DFT results

zinc-blende GaP (space group F-43m), vacancy on P's site, charge +1, no free-carrier scattering, 1e20 defects/cm³, 300 K, relaxation-time approximation; PBEsol (partly with r2SCAN force constants) + T-matrix and Boltzmann transport (remark: the same calculation in r2SCAN missed its lab check on dopants that give free carriers; the defect's scattering is probably a little low; a lower structure may have been missed; this charge state may not be the stable one; rough, as an atom is too loosely held to be harmonic); phonon frequency (below which 50% of the heat is carried): 2.1 THz; phonon mean free path (below which 50% of the heat is carried): 49 nm
amorphous Al₂O₃ with 7.2 OH/nm², reaction O-H* + MoOF4 → O-MoOF3* + HF, slab cell with a surface area of 1.11 nm²; r2SCAN+rVV10 (remark: one patch of a glass that a learned potential made; other bonds change too; the slab has a lower form); H-F distance at the transition state (a bond that the reaction forms): 1.18 Å; Mo-O distance at the transition state (a bond that the reaction forms): 1.89 Å; O-H distance at the transition state (a bond that the reaction breaks): 1.19 Å; Mo-F distance at the transition state (a bond that the reaction breaks): 2.41 Å; lower bound on the transition state's imaginary frequency: 580 cm-1; zero-point correction to the transition-state energy (relative to the separated reactants): -0.02 eV
freestanding (110)-oriented tetragonal Hf₀.₅Zr₀.₅O₂ (P42/nmc) thin film with a thickness of 6 cation layers, indexed on a 3.6 × 3.6 × 5.2 Å cell, Hf and Zr in alternate planes, at +3% biaxial strain, bare, held to its symmetry; r2SCAN+rVV10 (remark: not checked against measurements; keeps its phase only while its symmetry is held); mean cation Bader charge in cation layer 1 (counted from the surface, mean of both faces): 2.61 e; mean cation Bader charge in cation layer 2 (counted from the surface, mean of both faces): 2.67 e; mean cation Bader charge in cation layer 3 (counted from the surface, mean of both faces): 2.67 e
amorphous InGaZnO4, Zn atom (bonded to 4 O; 3.32 Å from the defect) at an O vacancy holding one H (charge -1; as H on metal; the missing O was bonded to 1 In, 1 Ga and 1 Zn; nearest metals Ga at 1.4 Å, In at 1.7 Å, Zn at 2.2 Å, Zn at 3.3 Å and In at 3.5 Å); r2SCAN (remark: such values missed their lab check; a learned potential made the glass; metals trap two of the electrons, and in HSE06 such forms are almost never as stable as charge +1; the sign means little, as η is near 1); quadrupole coupling C_Q of ⁶⁷Zn: -15.7 MHz; field-gradient asymmetry η: 0.94
hydrogenated amorphous silicon carbonitride (SiCN:H) with 39% H (modelled as Si36N22C28H54), reaction Si-H + H2O → Si-OH + H2 of one molecule with one Si-H bond, at one 1.5 Å bond picked for a low transition state, with the attacked Si bonded to 1 H, 1 N and 2 C, and the leaving H to 1 Si; PBE0-D3(BJ) on r2SCAN+rVV10 geometries (remark: not checked against measurements; the glass is a bond-switching model); energy of the molecule beside the bond before it reacts (relative to the free gas and the empty glass): -0.44 eV
a-SiO₂ with an areal F density of 4.1 atoms nm⁻², band of the symmetric Si-F stretch of F bonded to Si (one mode per cell), A_cell = 1.5 nm²; r2SCAN+rVV10 (remark: such values missed their lab check in r2SCAN+rVV10; one small patch, and a learned potential made the glass); harmonic wavenumber: 909 cm-1
amorphous In-Ga-Zn-O (In:Ga:Zn = 4:2:3), O atom (bonded to 1 In and 2 Ga; 2.85 Å from the defect) at interstitial H (charge -1; as a hydroxyl; nearest metals Zn at 2.3 Å, Ga at 2.5 Å, Zn at 2.6 Å, In at 2.8 Å and Zn at 2.9 Å); r2SCAN (remark: not checked against measurements; a learned potential made the glass; it may ionize in a larger cell; metals trap two of the electrons, and in HSE06 such forms are almost never as stable as charge +1; includes a lasting rearrangement of the glass; without the cell's charged background, about 0.2 eV higher per unit of positive charge; with the core hole its sign may differ); initial-state O 1s binding-energy shift (relative to its element's mean in the defect-free film): 0.39 eV; initial-state O 1s binding-energy shift (relative to the same atom without the defect): 0.01 eV
hexagonal gallium nitride, La at the Ga position (LaGa), uncharged defects at 1E20/cm3, mean over crystal directions; r2SCAN + T-matrix and Boltzmann transport (remark: this method missed its lab check); lattice thermal conductivity at 300 K (with only the defect's mass change): 144 W/(m K); lattice thermal conductivity at 300 K (with only the defect's force-constant change): 108 W/(m K)
amorphous ternary oxide containing indium and zinc in a mole ratio of 1 to 1, Zn atom (bonded to 4 O at 1.91 to 2.09 Å), defect-free quenched configuration #4; LAK on r2SCAN geometries (remark: such values missed their lab check; a learned potential made the glass); quadrupole coupling C_Q of ⁶⁷Zn: 16.7 MHz
crystalline silicon (Fd-3m) with 7.7×10²⁰ cm⁻³ of tin impurities occupying 1.56% of the lattice sites, periodic charge-neutral doping, pristine r2SCAN lattice constants, SOC not included; r2SCAN (remark: the same calculation in HSE06 missed its lab check); calculated change in the band gap on doping (between the host-like band edges): -0.037 eV
reaction MoO2Cl2(g) + 3 SiH4(g) → Mo(s) + SiCl2(g) + 2 SiH3OH(g) + 2 H2(g); r2SCAN+rVV10//rev-vdW-DF2 (remark: this method missed its lab check, putting depositions too far uphill); electronic reaction energy: -0.95 eV; reaction free energy with each gas at 1 bar (200 °C): -1.56 eV; reaction free energy with each gas at 1 bar (300 °C): -1.71 eV; reaction free energy with each gas at 1 bar (400 °C): -1.87 eV
reaction NbCp(CO)4(g) + 11/3 SiH2I2(g) → NbSi2(s) + 5/3 SiI4(g) + 5/3 CH3CCH(g) + 4 CO(g) + 5/2 H2(g) + 2/3 HI(g); RPBE//rev-vdW-DF2 (remark: this method missed its lab check, putting depositions too far uphill); electronic reaction energy: 4.26 eV; reaction free energy with each gas at 1 bar (200 °C): 0.33 eV; reaction free energy with each gas at 1 bar (300 °C): -0.43 eV; reaction free energy with each gas at 1 bar (400 °C): -1.18 eV